Simulation summary

formula; case; theory; remark; areal density of Hf(film)–Zr(electrode) contacts [per nm²]; minimum distance between Hf in the film and Zr in the electrode [Å]; interatomic distance averaged over Hf(film)···Zr(electrode) contacts [Å]
MFM capacitor of o-phase (Pca21) Hf0.5Zr0.5O2 (001) with its ZrN(001) top and bottom electrodes shorted; 8 cation planes thick, ordered alloy, rock-salt ZrN strained to fit the film, abrupt single-domain model, polarization counted from cubic fluorite, at the interface that the polarization points away from; r2SCAN+rVV10; "not checked against measurements; the film reconstructed here"; 9.5; 3.44; 3.61